Simulation summary

orthorhombic Pt2Ta [Immm, orthorhombic]
functional: PET-OMat-S (machine-learned potential)
Voigt–Reuss–Hill shear modulus: 108.0 GPa
VRH-averaged elastic modulus E: 282.8 GPa
VRH Poisson's ratio: 0.309
longitudinal wave velocity of the polycrystalline aggregate: 4.455 km s⁻¹
polycrystalline shear wave velocity: 2.344 km s⁻¹
Debye temperature ΘD from the average sound velocity: 309.2 K

monoclinic Bi3Ba2Au8As [Pm, monoclinic]
functional: MACE-MPA-0 (machine-learned potential)
remark: doubtful: it relaxed to a cell whose proportions differ from the given one's by over 8%
Voigt–Reuss–Hill shear modulus: 10.04 GPa
VRH-averaged elastic modulus E: 27.66 GPa
VRH Poisson's ratio: 0.377
longitudinal wave velocity of the polycrystalline aggregate: 2.108 km s⁻¹
polycrystalline shear wave velocity: 0.937 km s⁻¹
Debye temperature ΘD from the average sound velocity: 105.7 K

NiCu3InBi [P3m1]
functional: PET-OMat-S (machine-learned potential)
remark: doubtful: it relaxed to a cell whose proportions differ from the given one's by over 8%
Voigt–Reuss–Hill shear modulus: 14.97 GPa
VRH-averaged elastic modulus E: 42.10 GPa
single-crystal elastic constant C11: 140.7 GPa
single-crystal elastic constant C12: 76.58 GPa
single-crystal elastic constant C13: 59.37 GPa
single-crystal elastic constant C33: 68.01 GPa

monoclinic ordered Cd0.5Hg0.25Zn0.25Te [Pm, monoclinic]
functional: MACE-MPA-0 (machine-learned potential)
Voigt–Reuss–Hill shear modulus: 13.96 GPa
VRH-averaged elastic modulus E: 37.16 GPa
VRH Poisson's ratio: 0.331
longitudinal wave velocity of the polycrystalline aggregate: 3.046 km s⁻¹
polycrystalline shear wave velocity: 1.532 km s⁻¹
Debye temperature ΘD from the average sound velocity: 156.5 K

SrAuAs [P63/mmc]
functional: PET-OMat-S (machine-learned potential)
Voigt–Reuss–Hill shear modulus: 30.12 GPa
VRH-averaged elastic modulus E: 76.63 GPa
single-crystal elastic constant C11: 126.6 GPa
single-crystal elastic constant C12: 53.56 GPa
single-crystal elastic constant C13: 27.97 GPa
single-crystal elastic constant C33: 67.27 GPa

orthorhombic AlGa2N3 [C222, orthorhombic]
functional: DFT-r2SCAN
Voigt–Reuss–Hill shear modulus: 116.6 GPa
VRH-averaged elastic modulus E: 292.7 GPa
VRH Poisson's ratio: 0.255
Vickers hardness predicted by an empirical model: 17.61 GPa
longitudinal wave velocity of the polycrystalline aggregate: 8.251 km s⁻¹

tetragonal AgHfSi2 [P4/nmm, tetragonal], fixed HfCuSi2 cell
functional: SevenNet-l3i5 (machine-learned potential)
Voigt–Reuss–Hill shear modulus: 59.90 GPa
VRH-averaged elastic modulus E: 164.1 GPa
single-crystal elastic constant C11: 308.5 GPa
single-crystal elastic constant C12: 267.0 GPa
single-crystal elastic constant C13: 146.0 GPa
single-crystal elastic constant C33: 238.7 GPa

tetragonal Sr4OSe3 [P4/mmm, tetragonal]
functional: SevenNet-0 (machine-learned potential)
Voigt–Reuss–Hill shear modulus: 25.64 GPa
VRH-averaged elastic modulus E: 64.46 GPa
single-crystal elastic constant C11: 76.59 GPa
single-crystal elastic constant C12: 35.42 GPa
single-crystal elastic constant C13: 20.57 GPa
single-crystal elastic constant C33: 91.36 GPa

HfZrO4 [Cmmm]
functional: DFT-PBEsol
Voigt–Reuss–Hill shear modulus: 100.4 GPa
VRH-averaged elastic modulus E: 261.4 GPa
VRH Poisson's ratio: 0.302
longitudinal wave velocity of the polycrystalline aggregate: 6.927 km s⁻¹
polycrystalline shear wave velocity: 3.692 km s⁻¹

triclinic InAsS3Se [P1, triclinic]
functional: PET-OMat-S (machine-learned potential)
Voigt–Reuss–Hill shear modulus: 7.08 GPa
VRH-averaged elastic modulus E: 17.76 GPa
VRH Poisson's ratio: 0.253
longitudinal wave velocity of the polycrystalline aggregate: 2.484 km s⁻¹
polycrystalline shear wave velocity: 1.428 km s⁻¹
Debye temperature ΘD from the average sound velocity: 153.6 K

Cr3Cu [P63/mmc]
functional: PET-OMat-S (machine-learned potential)
Voigt–Reuss–Hill shear modulus: 63.34 GPa
VRH-averaged elastic modulus E: 169.9 GPa
VRH Poisson's ratio: 0.341
longitudinal wave velocity of the polycrystalline aggregate: 5.819 km s⁻¹
polycrystalline shear wave velocity: 2.857 km s⁻¹
Debye temperature ΘD from the average sound velocity: 420.2 K

CsK5P2 [P3m1]
functional: PET-OMAD-S (machine-learned potential)
Voigt–Reuss–Hill shear modulus: 6.61 GPa
VRH-averaged elastic modulus E: 17.16 GPa
single-crystal elastic constant C11: 23.42 GPa
single-crystal elastic constant C12: 12.21 GPa
single-crystal elastic constant C13: 6.56 GPa
single-crystal elastic constant C33: 29.56 GPa

monoclinic Ni8RhFe3 [C2/m, monoclinic]
functional: MACE-MPA-0 (machine-learned potential)
Voigt–Reuss–Hill shear modulus: 99.19 GPa
VRH-averaged elastic modulus E: 257.0 GPa
VRH Poisson's ratio: 0.295
longitudinal wave velocity of the polycrystalline aggregate: 6.204 km s⁻¹
polycrystalline shear wave velocity: 3.342 km s⁻¹
Debye temperature ΘD from the average sound velocity: 491.7 K

CrP2 [P-6m2]
functional: SevenNet-l3i5 (machine-learned potential)
Voigt–Reuss–Hill shear modulus: 38.75 GPa
VRH-averaged elastic modulus E: 108.0 GPa
single-crystal elastic constant C11: 157.3 GPa
single-crystal elastic constant C12: 136.4 GPa
single-crystal elastic constant C13: 153.0 GPa
single-crystal elastic constant C33: 531.0 GPa

tetragonal Zn2Pd5Cd [P4/mmm, tetragonal]
functional: MACE-MPA-0 (machine-learned potential)
Voigt–Reuss–Hill shear modulus: 43.58 GPa
VRH-averaged elastic modulus E: 117.5 GPa
Γ-point frequency of the computational cell's topmost phonon branch: 208.4 cm^-1
energy relative to the I4/mmm ordering: -26.18 meV/atom
VRH Poisson's ratio: 0.349
longitudinal wave velocity of the polycrystalline aggregate: 4.267 km s⁻¹

tetragonal Cu8Nb [I4/mmm, tetragonal]
functional: PET-OMat-S (machine-learned potential)
Voigt–Reuss–Hill shear modulus: 33.74 GPa
VRH-averaged elastic modulus E: 93.76 GPa
single-crystal elastic constant C11: 182.6 GPa
single-crystal elastic constant C12: 99.76 GPa
single-crystal elastic constant C13: 139.0 GPa
single-crystal elastic constant C33: 154.4 GPa

rhombohedral TaNaO2 [R3m, rhombohedral]
functional: SevenNet-l3i5 (machine-learned potential)
Voigt–Reuss–Hill shear modulus: 93.47 GPa
VRH-averaged elastic modulus E: 244.2 GPa
single-crystal elastic constant C11: 411.1 GPa
single-crystal elastic constant C12: 194.8 GPa
single-crystal elastic constant C13: 102.8 GPa
single-crystal elastic constant C33: 313.2 GPa

cubic Fe7MnTa4Hf4 [P-43m, cubic]
functional: SevenNet-l3i5 (machine-learned potential)
Voigt–Reuss–Hill shear modulus: 30.00 GPa
VRH-averaged elastic modulus E: 85.61 GPa
single-crystal elastic constant C11: 265.7 GPa
single-crystal elastic constant C12: 160.0 GPa
single-crystal elastic constant C44: 20.14 GPa
VRH Poisson's ratio: 0.427

La9Ni2Sn3 [P-3m1]
functional: PET-OMat-S (machine-learned potential)
Voigt–Reuss–Hill shear modulus: 17.10 GPa
VRH-averaged elastic modulus E: 44.59 GPa
single-crystal elastic constant C11: 60.78 GPa
single-crystal elastic constant C12: 26.55 GPa
single-crystal elastic constant C13: 25.77 GPa
single-crystal elastic constant C33: 63.46 GPa

cubic MgAu2Gd [Fm-3m, cubic], fixed GdAu2Li cell
functional: PET-OMat-S (machine-learned potential)
Voigt–Reuss–Hill shear modulus: 12.12 GPa
VRH-averaged elastic modulus E: 34.67 GPa
single-crystal elastic constant C11: 101.0 GPa
single-crystal elastic constant C12: 73.37 GPa
single-crystal elastic constant C44: 11.12 GPa
VRH Poisson's ratio: 0.430

tetragonal PtCo2V3 [P4/mmm, tetragonal]
functional: DFT-r2SCAN
remark: doubtful
Voigt–Reuss–Hill shear modulus: 97.85 GPa
VRH-averaged elastic modulus E: 260.0 GPa
single-crystal elastic constant C33: 393.7 GPa
VRH Poisson's ratio: 0.328
longitudinal wave velocity of the polycrystalline aggregate: 6.050 km s⁻¹
polycrystalline shear wave velocity: 3.058 km s⁻¹

cubic NS2 [Im-3, cubic]
functional: rev-vdW-DF2
Voigt–Reuss–Hill shear modulus: 6.67 GPa
VRH-averaged elastic modulus E: 17.42 GPa
single-crystal elastic constant C11: 25.38 GPa
single-crystal elastic constant C12: 9.60 GPa
single-crystal elastic constant C44: 5.97 GPa

tetragonal Pd5Co3 [P4/mmm, tetragonal]
functional: PET-OMat-S (machine-learned potential)
Voigt–Reuss–Hill shear modulus: 72.40 GPa
VRH-averaged elastic modulus E: 187.9 GPa
single-crystal elastic constant C11: 278.6 GPa
single-crystal elastic constant C12: 69.09 GPa
single-crystal elastic constant C13: 121.4 GPa
single-crystal elastic constant C33: 211.6 GPa

tetragonal ordered Mg0.25Cd0.25Zn0.5S [I-42m, tetragonal]
functional: PET-OMAD-S (machine-learned potential)
Voigt–Reuss–Hill shear modulus: 23.66 GPa
VRH-averaged elastic modulus E: 63.43 GPa
single-crystal elastic constant C11: 83.24 GPa
single-crystal elastic constant C12: 56.34 GPa
single-crystal elastic constant C13: 56.85 GPa
single-crystal elastic constant C33: 89.23 GPa